Calculated properties

| Crystal | Space group | System | Theory | Remark | Result |
|---|---|---|---|---|---|
| Sn/Pt(111) (single adatom, B step, triangular microfacet) | - | - | RPBE | the same calculation in r2SCAN+rVV10 missed its lab check on barriers | E_a for hopping on the upper terrace 0.195 eV |
| hydrogen-terminated diamond(100) (2×1), a single H on every dimer atom | - | etch step (*C)2(*CH)CH + Br(g) → (*C)2(*CH)C• + HBr(g) (Br• taking H), surface unit cell of 1.01 nm² | HSE06-D3(BJ)//r2SCAN+rVV10 with a ωB97M-V cluster correction | r2SCAN+rVV10 missed its lab check on barriers; no saddle was found; semilocal DFT tends to lower or remove radicals' barriers; the gas has taken charge in one state, which semilocal DFT tends to put too low | energy barrier from the adsorbed state 1.32 eV |
| single Bi adatom on H-terminated Si(111) (one H per surface Si atom) | - | - | rev-vdW-DF2 | the same calculation in r2SCAN+rVV10 missed its lab check on metal adatoms; it has partly or wholly broken a bond of the surface | atomic adsorption energy with respect to the isolated atom (negative means binding) -1.311 eV |
| the aqueous cleavage of the Zn-O bond of Zn(OH)(H2O)2-OZn(OH)(H2O)2 (a cluster model of an oxide of In, Ga, Zn or Sn, such as IGZO or ITO) by HO2⁻ (keeping its O-O bond) | - | 3 further explicit waters, etchant at 1 mol/L, a path on which the metal first binds the new group | ωB97M-V/SMD//B3LYP-D4 | this method missed its lab check; in ωB97M-V/SMD it lies below a neighboring minimum, so is no barrier from that side; includes the metal's uptake of water; the metal may hold too few waters; forms with a further bridge, which can be much lower, were left out | Gibbs free energy of the first transition state (Zn-O bond formation and H transfer) relative to the separated reactants at 25 °C -29.3 kJ/mol |
| β-Si3N4 | P63/m | Bi on Si's site, charge -2, spin 1/2, about Cs symmetry, nucleus: Si with 4 N at 1.67 to 1.77 Å, 2.92 Å from the atom with the most spin, mean of 2 alike | DD-PBE0 on HSE06 geometries | the isotropic part lacks core polarization | isotropic ²⁹Si hyperfine parameter A_iso -10.7 MHz; anisotropic part b of the silicon-29 hyperfine interaction (where A∥ = a + 2b) -0.74 MHz |
| beta-Ga2O3 | - | pair made of lithium on the gallium site and nitrogen on the oxygen site, charge 0, spin 1/2, on the O site with 3 Ga at a mean 1.91 Å and the Ga site with 6 O at a mean 2.00 Å, about C1 symmetry, nucleus: Ga with 3 O at 1.80 to 1.85 Å and 1 N at 1.94 Å, 1.94 Å from the atom with the most spin | PBEsol on HSE06 geometries | - | ⁶⁹Ga nuclear quadrupole coupling eQV_zz/h -21.9 MHz; ∫(ρ↑ − ρ↓) dV over the atom's Voronoi cell 0.002 electrons |
| fluorinated wurtzite ZnO(10-10) slab, 11.9 F per nm² | - | C atom (in C5H7O2; bonded to O and 2 C; one of 2 alike) of reacted acetylacetone (enol) (split into C5H7O2 (on Zn) and H (on O)), adsorbate coverage of 0.75 per nm² | PBEsol ΔSCF on r2SCAN+rVV10 geometries | its lab check passed, but had no case like this; the surface is metastable, as it has a lower form; other products may be lower | binding energy E_b of the carbon 1s level with respect to the vacuum level of the surface without adsorbates (calibrated to one measured line) 292.90 eV |
| one Re atom on free-standing monolayer 1H-MoSe2 with a vacancy of one Mo and all its six Se neighbours | - | where it lands, in a periodic sheet of 74 atoms | HSE06+rVV10 on r2SCAN+rVV10 geometries | - | highest occupied level relative to vacuum on the atom side -5.60 eV; ε_LUMO relative to E_vac on the atom's side -4.94 eV |
| In-Ga-Zn oxide (amorphous, 2:1:1 metal atomic ratio) | - | Zn atom (bonded to 6 O; 3.24 Å from the defect) at an O vacancy holding one H (charge +1; as H on metal; the missing O was bonded to 1 In and 2 Ga; nearest metals Ga at 1.7 Å, Ga at 2.2 Å, In at 2.3 Å, In at 3.0 Å and Zn at 3.4 Å) | r2SCAN meta-GGA | such values missed their lab check; a learned potential made the glass | nuclear quadrupole coupling constant C_Q of ⁶⁷Zn 8.8 MHz; quadrupolar asymmetry 0.74 |
| otherwise H-passivated 4H-SiC(000-1) | - | reaction GeH4(g) → GeH3* + H* (dissociative adsorption) at two neighbouring top atoms (bare C and bare C), surface cell area 0.98 nm² | rev-vdW-DF2//r2SCAN+rVV10 | not checked against measurements | adsorption energy before reaction (negative if bound) -0.26 eV; reaction energy with the separated reactants as the zero of energy, to the product -4.16 eV |
| amorphous In-Zn oxide (In:Zn = 1:1) | - | Zn atom (bonded to 4 O; 3.62 Å from the defect) at an O vacancy holding two H (charge +2; as one H on metal and a hydroxyl; the missing O was bonded to 3 In and 1 Zn; nearest metals Zn at 1.8 Å, In at 2.2 Å, In at 2.3 Å, In at 2.8 Å and In at 3.0 Å) | LAK on r2SCAN geometries | such values missed their lab check; a learned potential made the glass | nuclear quadrupole coupling constant C_Q of ⁶⁷Zn 39.1 MHz |
| ZrSiO4 | I41/amd | Al on Si's site, charge 0, spin 1/2, about Cs symmetry, nucleus: Si with 4 O at 1.62 to 1.63 Å, 3.55 Å from the atom with the most spin, mean of 2 alike | DD-PBE0 on HSE06 geometries | a lower, rearranged state exists; the isotropic part lacks core polarization | isotropic ²⁹Si hyperfine parameter A_iso 1.05 MHz; anisotropic part b of the silicon-29 hyperfine interaction (where A∥ = a + 2b) -0.32 MHz |
| HF2⁻-mediated Ge–Si bond breaking with NH4⁺ participation in the SiGe model compound GeH(SiH3)2-SiH3 in water | - | microsolvated by 3 additional H2O, c(preassociated etchant) = 1 mol/L, direct path without an adduct | ωB97M-V/C-PCM//B3LYP-D4 | this method missed its lab check | complexation free energy at 25 °C (reactant complex minus separated reactants) 37.9 kJ/mol; ΔG(separated reactants → TS, 25 °C) for concerted Ge–F formation, Ge–Si cleavage and H transfer 182.1 kJ/mol; ΔG(separated reactants → product complex) at 25 °C 33.4 kJ/mol |
| gaseous SnHCl3 | - | name: trichlorohydridotin | binary-encounter-Bethe (BEB) theory on G0W0 levels//ωB97X-D3(BJ) | not checked against measurements | total electron-impact ionization cross section at 15 eV 1.77 Å²; total electron-impact ionization cross section at 20 eV 5.40 Å²; total electron-impact ionization cross section at 30 eV 10.1 Å²; total electron-impact ionization cross section at 50 eV 13.5 Å²; total electron-impact ionization cross section at 70 eV 13.9 Å²; total electron-impact ionization cross section at 100 eV 13.2 Å² |
| argutite (GeO2) | - | nitrogen on the oxygen site, spin state with total moment 1 μB for defect charge +2 and 0 μB for defect charge +1, metastable form of the defect at charge +2 | HISS | one charge is never the lowest (negative U); this method missed its lab check | E(+2/+1) - E_VBM 1.34 eV; E_CBM - E(+2/+1) 3.70 eV |
| SiO2 on the polar faces of Al0.25Ga0.75N | - | Ga dangling bond (backed by three N) with Si in place of the Ga (charge 0; 0.5 Å into the Al0.25Ga0.75N from the interface at the metal face (0001) of Al0.25Ga0.75N; nearest its centre are Si at 0.0 Å, N at 1.9 Å and N at 1.9 Å) in a stack | PBEsol on HSE06 geometries | atoms' shifts narrowly missed their lab check; one small model of the interface | initial-state N 1s BE shift due to the defect for the atom with the lower of 2 distinct values 1.9 Å from its center 0.14 eV; defect-induced initial-state N 1s binding-energy shift averaged over 2 atoms 1.9 Å from the defect center (higher-valued of 2 site types at that distance) 0.23 eV; initial-state Ga 2p XPS shift produced by the defect at a single atomic site 3.0 Å from its center 0.05 eV; initial-state Ga 2p BE shift due to the defect for the atom with the lower of 2 distinct values 3.1 Å from its center 0.13 eV; defect-induced initial-state Ga 2p binding-energy shift for one atom 3.1 Å from the defect center (higher-valued of 2 site types at that distance) 0.19 eV; initial-state Al 2p XPS shift produced by the defect at a single atomic site 3.2 Å from its center 0.20 eV |
| bare Ru(0001) | - | band of the C-H stretch of CH bonded to two C (one mode per cell) at the reacting site before the step C5H5* + H* → CpH (earlier: CpH dissociates at a bond to H), 1.0 nm² cell | rev-vdW-DF2 | - | average interatomic distance in the bonds that stretch 1.103 Å |
| hexagonal La2O3 | P-3m1 | F on O's site next to Y on La's site, in its lowest form at each charge | HSE06 hybrid DFT | not checked against measurements | defect relaxation volume in charge state +1 at E_F = E_VBM -3.5 Å³; relaxation volume of the defect with charge +1, electron chemical potential at the CBM -2.7 Å³; change in formation energy per unit tensile biaxial strain in the (001) plane for charge state +1 with the Fermi level at the valence band maximum 39 meV/%; strain sensitivity of the defect formation energy under [100] uniaxial tensile stress, signed minimum over orientations (q = +1, Fermi level at VBM) 3 meV/%; max. dE_f/dε over orientations (uniaxial stress ∥ [100], tensile ε > 0, q = +1, E_F = E_VBM) 14 meV/% |
| bare Ni(111) | - | ordered monolayer of the alkyne C20H38 (R-C≡CH → RCC* + ½ H2, R = octadecyl), 4.81 molecules per nm², 1 per cell | rev-vdW-DF2 | this kind of calculation missed its lab check; such changes were mostly too negative | work function shift ΔΦ on coating -1.51 eV |
| Ru impurity at the fcc Rh Σ9 (221)[1-10] symmetric tilt GB | - | substitutional solute on the Rh site, 2.31 atoms nm⁻² | LAK + Landauer transport | the same calculation in r2SCAN missed its lab check on pure metals' clean boundaries; may not be converged | additional specific resistance due to the solute 0.035 fΩ m²; RA 0.432 fΩ m²; ⟨R⟩, average electron reflection probability 49.6 %; Landauer–Büttiker conductance per unit area 1.147 ×10¹⁵ S/m² |
| a Ga vacancy near the interface of pseudomorphic Al0.5Ga0.5N on GaN(0001) | - | 6.2 Å into the GaN from interface 1, the Ga face, (0001), of GaN against Al0.5Ga0.5N, at a site bonded to 4 N | HISS | one site in one model; the defect moves or rebonds away from this site; the same calculation in HSE06 missed its lab check | U_eff = E(q+1) + E(q−1) − 2E(q) at q = +3 0.84 eV |
| substitutional O on the N site near the Si3N4 surface covered with SiO2 | - | 2.4 Å into the amorphous Si3N4 from interface 2, at a site bonded to 3 Si, Fermi level at the VBM of amorphous Si3N4, against O2 molecules and N2 molecules | HISS | one site in one model; not checked against measurements | formation energy, charge state +1 -3.86 eV |
| In-Ga-Zn oxide (amorphous, 2:1:3 metal atomic ratio) | - | O atom (bonded to 1 In and 2 Zn; 3.57 Å from the defect) at an O vacancy holding one H (charge -1; as H on metal; the missing O was bonded to 2 In and 2 Zn; nearest metals Zn at 1.5 Å, In at 1.7 Å, Zn at 2.1 Å, In at 2.5 Å and In at 3.5 Å) | HSE06 on r2SCAN geometries | such values missed their lab check; a learned potential made the glass; it may ionize in a larger cell; metals trap two of the electrons, and in HSE06 such forms are almost never as stable as charge +1 | ¹⁷O quadrupole coupling constant (C_Q) 3.29 MHz |
| (Ca, Hf) co-doped layered hexagonal AlN with 16.7% Ca and 16.7% Hf on the cation sites, layers held flat | - | on a wurtzite-phase (0001) template at +1% epitaxial strain, single quasirandom Al32Ca8Hf8N48 supercell | r2SCAN meta-GGA | not checked against measurements | energy relative to the wurtzite film 262.3 meV per formula unit |